{"compound": "thermal ALD of Mo on Mo(110) using MoI4 and N2H4", "system": "doses: 10 Pa for 2 s then 100 Pa for 10 s, with 5 s purges", "method": "a mean-field microkinetic model on RPBE//rev-vdW-DF2 (worse than guessing on published processes)", "remark": "this model missed its lab check; saturation is unsure, as dense layers rebuild the surface; unlimited, CVD-like growth from an endless supply of gas", "net growth per cycle (GPC) of Mo at 200 °C [atoms/nm²]": 0.67, "net growth per cycle (GPC) of Mo at 300 °C [atoms/nm²]": 67, "net growth per cycle (GPC) of Mo at 400 °C [atoms/nm²]": 1600}
{"compound": "MoSi2 film grown by thermal ALD from sequential MoF6 and SiH2I2 exposures, in that order, on Si-terminated tetragonal-phase MoSi2(112)", "system": "doses: 10 Pa for 2 s then 100 Pa for 10 s, with 5 s purges", "method": "a mean-field microkinetic model on optB88-vdW//rev-vdW-DF2 (worse than guessing on published processes)", "remark": "this model missed its lab check; saturation is unsure, as dense layers rebuild the surface; no growth of MoSi2, with solid MoF3 favoured; that may be false, as this functional puts deposition too far uphill; not yet steady", "net growth per cycle (GPC) of Mo at 200 °C [atoms/nm²]": 0.00, "net growth per cycle (GPC) of Si at 200 °C [atoms/nm²]": -0.0067, "net growth per cycle (GPC) of Mo at 300 °C [atoms/nm²]": 0.00, "net growth per cycle (GPC) of Si at 300 °C [atoms/nm²]": 0.00}